Computed values

3C-silicon carbide, C-site Ir (Ir_C), defect charge +1, carrier-phonon scattering not included by HSE06 (partly with r²SCAN force constants) + T-matrix and Boltzmann transport (remark: the same calculation in r2SCAN missed its lab check on dopants that give free carriers; the defect's scattering is probably a little low; from a small supercell, whose images affect the defect strongly) -> threshold defect concentration (lowering the lattice thermal conductivity at 300 K by 10%) 2.7e+18 cm⁻³, threshold defect concentration (lowering the lattice thermal conductivity at 300 K by 50%) 3.8e+19 cm⁻³